DFT results

compound  space group  system  theory  remark  result
CoFe3Ni  P4mm  (110) surface, 3.5 Å thick film  vdW-DF-C09  doubtful  spin polarization near EF -66.35 %
Cl6CrCs2Pb  I4/m  lead-site silver, site fraction 1/4  HSE  -  spin polarization near EF 100 %; total spin magnetic moment of the cell 15 Bohr magnetons; largest atomic spin magnetic moment 3.492 Bohr magnetons